| crystal | space group | system | theory | remark | result |
|---|---|---|---|---|---|
| Al6CuNiPt2 | #8 | Mn replacing Pt (next to 8 Al, 2 Cu and 1 Pt), 1 in 6 | HISS | - | density of states within about 0.4 eV of the Fermi level 0.192 states/eV per atom |
| Au2Nb | #191 | Ta replacing Nb, 1 in 9 | HSE06 | - | density of states within about 0.4 eV of the Fermi level 0.252 states/eV per atom |
| SnPdBaSi2 | #107 | neutral Si on the Sn site, 25-atom cell, from the pure elements | HSE06 | doubtful: it includes the strain energy of another functional's geometry | formation energy 0.02 eV |
| CdZn5S5Se | Cm | neutral S interstitial, 36-atom cell, from the pure elements | r2SCAN+D4 | - | formation energy 1.71 eV |
| Pt3Sc2Ca | #123 | Y replacing Ca, 1 in 4 | r2SCAN+SOC | doubtful: it includes the strain energy of another functional's geometry | substitution energy -0.54 eV |
| AlB2-type zirconium diboride | - | Rh replacing Zr, 1 in 8 | MS1 | - | substitution energy 4.12 eV |
| Cr2Pt6B | Fm-3m | (111) surface, 9.2 Å film | r²SCAN | - | density of states within about 0.2 eV of the Fermi level 1.034 states/eV per atom; spin polarisation near the Fermi level 42.23 %; largest spin moment on one atom 3.762 μB |
| Al3Cu3Ni2 | #189 | neutral Al on the Ni site, 24-atom cell | HSE06 | - | density of states within about 0.4 eV of the Fermi level 0.151 states/eV per atom |
| La2Ni4Sb2CN | C2/m | - | r²SCAN | - | mean distance from N to its 2 nearest neighbours 1.906 Å; mean distance from C to its 2 nearest neighbours 1.757 Å |
| wurtzite-derived Mg2PN3 | - | Fe replacing P, 1 in 6 | LDA | doubtful: it includes the strain energy of another functional's geometry | substitution energy 4.04 eV |
| anhydrous phase B-type Mg14Ge5O24 | - | neutral Mg vacancy (site 6 of 6), 86-atom cell | r²SCAN | - | net spin moment of the cell 2 μB; largest spin moment on one atom 0.564 μB |
| InPt2MgBa | #119 | Cd replacing In, 1 in 5 | SevenNet-0 (machine-learned potential) | - | substitution energy 0.37 eV |
| BaCrSn2F8 | P-1 | - | r2SCAN+rVV10 | - | largest spin moment on one atom 3.139 μB |
| ordered Ge0.6Si0.4 | #119 | Sn replacing Si (site 1 of 2), 1 in 20 | r2SCAN+SOC | doubtful: it includes the strain energy of another functional's geometry | substitution energy 0.30 eV |
| GaCoGe | - | (110)-cut slab, about 10 Å thick (on the ordered crystal's own axes), with Mn for the outermost Co | r²SCAN | - | work function 4.12 eV |
| In2AuTi | #123 | Pb replacing In, 1 in 16 | r²SCAN | - | lattice constant a 4.342 Å; lattice constant c 4.094 Å; mean distance from the doped site to its 12 nearest neighbours 3.054 Å; change in volume per atom 0.861 % |
| Zn5CdS4Te2 | #156 | neutral Zn vacancy (site 5 of 5), 36-atom cell, from the pure elements | rMS-RPBEl | doubtful: it includes the strain energy of another functional's geometry | formation energy 3.30 eV |
| Gd3MgO | #166 | Cu replacing Mg, 1 in 6 | PBEsol | - | substitution energy 0.60 eV |
| ordered In0.5Ga0.5S | #8 | - | HSE03 | - | calculated band gap 2.30 eV |
| wurtzite gallium phosphide | #186 | vanadium replacing Ga, 1 in 18 | r²SCAN | - | lattice constant a 3.847 Å; lattice constant c 6.343 Å; mean distance from the doped site to its 4 nearest neighbours 2.375 Å; change in volume per atom 0.334 % |
| monoclinic Ga2S3 | Cc | Pb substituting for Ga (site 2 of 2), 1 in 12 | r2SCAN+rVV10 | - | substitution energy 2.23 eV |
| GaPdSrBa | #160 | - | r²SCAN | - | density of states within about 0.2 eV of the Fermi level 1.011 states/eV per atom; mean Fermi velocity 3.153 10⁵ m/s |
| Ga3BP4 | #38 | In replacing B, 1 in 4 | r²SCAN | - | lattice constant a 3.750 Å; lattice constant b 7.513 Å; lattice constant c 10.65 Å; mean distance from the doped site to its 4 nearest neighbours 2.534 Å; change in volume per atom 4.253 % |
| KIrTeSe | C2/m | - | PBEsol0 | - | calculated band gap 2.10 eV |